DFT results

[DFT-r2SCAN] orthorhombic Zr2CuGe4 [Cmcm]: states at the Fermi level = 0.27 per eV per atom
[DFT-r2SCAN] tetragonal La6Co13Bi [I4/mcm]: states at the Fermi level = 0.70 per eV per atom
[DFT-r2SCAN] Pt4Ga3Ge [Pm]: states at the Fermi level = 0.31 per eV per atom
[r2SCAN+rVV10] orthorhombic Ag2SbSeS2 [Cmc21]: states at the Fermi level = 0.40 per eV per atom
[r2SCAN+rVV10] tetragonal BiSc4Te3 [I4/mmm]: states at the Fermi level = 0.62 per eV per atom
[DFT-r2SCAN] CaZrIr2 [P4/mmm]: states at the Fermi level = 0.31 per eV per atom
[DFT-r2SCAN] monoclinic HfCuAu4 [C2/m]: states at the Fermi level = 0.46 per eV per atom
[DFT-r2SCAN] orthorhombic La6Ag5Au [Cmmm]: states at the Fermi level = 0.80 per eV per atom
[DFT-r2SCAN] hexagonal BaAu5 [P6/mmm]: states at the Fermi level = 0.48 per eV per atom
[DFT-r2SCAN] trigonal ZnPtAsO6 [P-31c]: states at the Fermi level = 0.36 per eV per atom
[DFT-r2SCAN] monoclinic Zr2Au4Zn3 [C2/m]: states at the Fermi level = 0.41 per eV per atom
[DFT-r2SCAN] tetragonal ZrNi4Si2 [P42/mnm]: states at the Fermi level = 0.70 per eV per atom
[DFT-r2SCAN] orthorhombic BaRhSi2 [Cmcm]: states at the Fermi level = 0.36 per eV per atom
[DFT-r2SCAN] tetragonal Sc2MgRh3 [P4/mmm]: states at the Fermi level = 0.31 per eV per atom
[DFT-r2SCAN] tetragonal Pd12SnBi3 [P4/mmm]: states at the Fermi level = 0.69 per eV per atom
[DFT-r2SCAN] ScV5Si5 [C2/m]: states at the Fermi level = 0.53 per eV per atom